{"compound": "HfSn2SSe5", "space_group": "P3m1, no. 156", "method": "DFT (LDA)", "remark": "doubtful: the gap is so narrow that the bands may be inverted", "hole effective mass mh* harmonically averaged over directions [m_e]": 0.240}
{"compound": "Ti2GeSi3", "space_group": "C2, no. 5", "method": "DFT-PBEsol", "bulk resistivity at room temperature [μΩ-cm]": 12}
{"compound": "Cu2GaBS4", "space_group": "I-42m", "method": "DFT-r2SCAN", "remark": "doubtful", "me* [m_e]": 0.26}
{"compound": "HfGeO4 (hafnium germanate)", "space_group": "Cmmm, no. 65", "method": "DFT (LDA)", "computed electronic band gap [eV]": 1.7}
{"compound": "TiCoGe", "space_group": "P-6m2, no. 187", "method": "PET-OMat-S (machine-learned potential)", "average volume per atom [Å³/atom]": 14}
{"compound": "MgGa2Se4 (magnesium gallium selenide)", "space_group": "R-3m, no. 166", "method": "rev-vdW-DF2", "enthalpy of formation [eV per atom]": -0.8}
{"compound": "Mg2SnSiN4", "space_group": "I-42m, no. 121", "system": "at 5 GPa", "method": "DFT-r2SCAN", "a [Å]": 4.472, "unit-cell edge length c [Å]": 9.375, "theoretical density [g/cm^3]": 4.455, "mean NN distance [Å]": 1.864, "smallest first-neighbour distance of silicon [Å]": 1.753, "distance from Si to its farthest first-shell neighbor [Å]": 1.753}
{"compound": "FrGaO2", "space_group": "I-42d", "system": "-3.6% biaxial strain in the (001) plane", "method": "PET-MAD-S 1.6 (machine-learned potential)", "average volume per atom [Å³/atom]": 19}